First-principles data

Ag2InGaSe4 (I-4) | r2SCAN | average volume per atom 26 Å³ per atom
SrCaC2O6 (R-3) | PBEsol | calculated band gap 4.9 eV